Simulation summary

formula & theory & iron 3d occupation number per atom & VBM-referenced center of mass of the occupied Fe 3d partial DOS [eV] & hydrogen 1s occupation number per atom & VBM-referenced center of mass of the occupied H 1s partial DOS [eV] & carbon 2p occupation number per atom & VBM-referenced center of mass of the occupied C 2p partial DOS [eV] \\
\hline
α-FeC2O4·2H2O & r2SCAN+U+rVV10 & 6.2 & -3.08 & 0.4 & -8.64 & 1.5 & -7.05 \\